Task: estimate the HSE06-D3(BJ)//r²SCAN+rVV10 with a CCSD(T) cluster correction result for the reaction (O)2GaMe* + H2O → (O)2Ga(OH)* + CH4 (co-reactant's ligand exchange; following O-H* + GaMe3 → O-GaMe2* + CH4 and then O-H* + O-GaMe2* → (O)2GaMe* + CH4; the grafted Ga is bonded to two O of the surface) on SiO$_{2}$ (amorphous, OH coverage 4.1 nm⁻²) (computational cell spanning 1.45 nm^2) (remark: not checked against measurements; one patch of a glass that a learned potential made).
Answer: adsorption energy prior to reaction (negative values indicate binding) -1.03 eV, reaction energy with reactants and products at infinite separation -0.60 eV, energy of reaction with all products still adsorbed, relative to the isolated reactants -0.76 eV and desorption energy of the gas-phase product 0.15 eV

Task: estimate the rev-vdW-DF2//r²SCAN+rVV10 result for hexafluoroacetylacetone (enol) adsorbed on bare wurtzite ZnO(10-10) (coverage 0.75 per nm², intact) (remark: not checked against measurements; at best metastable, as a reacted form is lower in r2SCAN+rVV10).
Answer: ΔE$_{ads}$ (negative means binding) -1.51 eV